Computed values

oxidation of the In–P bond in the InP cluster model In(OH)2(H2O)-PH2 by H2O2 in aqueous solution, no further explicit waters, etchant at 1 mol/L, multistep oxidation by ωB97M-V/C-PCM//B3LYP-D4 (remark: this method missed its lab check; includes the metal's uptake of water; the metal may hold too few waters) -> Gibbs energy of the reactant complex relative to the separated reactants (25 °C) 0.8 kJ/mol, Gibbs energy of the first transition state relative to the separated reactants (2 H transfers, 25 °C) 116.9 kJ/mol, Gibbs energy of the first intermediate relative to the separated reactants (with the bond whole and no new group other than water on the metal, 25 °C) 49.2 kJ/mol, Gibbs energy of the second transition state relative to the separated reactants (In-O forms and H transfer, 25 °C) 79.4 kJ/mol, Gibbs energy of the second intermediate relative to the separated reactants (with the bond whole and a new group other than water on the metal, 25 °C) 37.1 kJ/mol, Gibbs energy of the product complex relative to the separated reactants (25 °C) -320.0 kJ/mol